Computed values

Crystal & Space group & Case & Functional & Remark & Result \\
\hline
TlCeSe2 & R-3m & - & r2SCAN & the magnetic order is undecided & magnetic moment per atom 0.0 μB per atom \\
MnIn23As8Se23Br & Cm & (11-2) surface & r2SCAN+rVV10 & - & surface energy γ 0.7 J/m² \\
Te$_{2}$TiTl & P$\bar{3}$m1 & (01$\bar{1}$1) surface plane & r2SCAN & - & work function Φ 4.3 eV \\
C$_{4}$Sn$_{2}$Ta$_{5}$ & P$\bar{3}$m1 & - & r2SCAN & - & formation energy from the elements -0.5 eV atom⁻¹ \\
ordered In$_{1.5}$Al$_{0.5}$O$_{3}$ & Pnma & - & HSE06 & - & theoretical smallest direct band-gap energy E$_{g}$,dir 3.06 eV; theoretical band gap including spin-orbit coupling 2.97 eV; ρ$_{calc}$ 6.15 g/cc; decomposition energy (negative if stable) 67 meV/atom \\
Mg$_{4}$Ni$_{3}$O$_{8}$ & Cmmm & (1 0 1) surface plane & r2SCAN & - & surface energy γ 1.1 J/m² \\
ClKS$_{2}$Sb$_{2}$Sr$_{2}$Y$_{2}$Zr & P4/nmm & - & r2SCAN & - & formation energy from the elements -1.8 eV atom⁻¹ \\
Ge$_{2}$Rb$_{2}$S$_{5}$ & C2/c & - & r2SCAN+rVV10 & - & K$_{0}$ 17 GPa \\
AcCsTe$_{2}$ & R$\bar{3}$m & V$_\text{Te}^{×}$, Te-rich conditions & r2SCAN+rVV10 & - & defect formation enthalpy ΔH$_{f}$ 4.6 eV \\
Cd$_{6}$Cs$_{4}$S$_{9}$ & P1 & V$_\text{Cd}^{×}$ & r2SCANh & - & change in net spin moment caused by a single vacancy 0.00 Bohr magnetons \\
AlIr$_{3}$Ru$_{2}$Si$_{3}$Zn & C2/m & H$_\text{i}$ & r2SCAN & - & net cell magnetic moment change ΔM for one added H atom 0.00 Bohr magnetons \\
ordered In$_{0.2}$Ga$_{0.8}$Sb & Cmc2$_{1}$ & (3 1 0) surface plane & r2SCAN & - & surface energy γ 0.5 J/m² \\
In$_{16}$PbS$_{16}$Se$_{7}$ & C2 & - & HSEsol & - & formation energy from the elements -0.6 eV atom⁻¹ \\
La10Bi8O27 & P1 & - & the study of doping limits (r2SCAN, against HSE06's band edges) & - & n-type doping limit below the conduction band minimum 0.83 eV; p-type Fermi-level pinning energy above the valence-band maximum 1.10 eV \\
SrCoGa6 & P4/mmm & (100) surface, no spin & r2SCAN & - & surface energy γ 1.0 J/m² \\
Ga$_{2}$MgSe$_{4}$ & C2/m & - & r2SCAN+rVV10 & - & V/N 25 Å³/atom \\